Calculated properties

When the band of the rock of CH2 bonded to C and N (mixed with the rock of CH3 bonded to C; one mode per cell) at the reacting site after the step O-H* + (O)2Hf(NEtMe)2* → (O)3Hf(NEtMe)* + HNEtMe (earlier: Hf(NEtMe)4 binds at O-H and loses NEtMe as HNEtMe, then the grafted group loses NEtMe as HNEtMe to another O-H) on amorphous SiO2 with a surface OH density of 4.1 nm⁻² (slab model with a cell area of 1.5 nm²) is calculated with DFT-PBEsol (remark: not checked against measurements; one small patch, and a learned potential made the glass; the product may have lower forms), the IR intensity per cell with the field normal to the surface is 2.8 km/mol.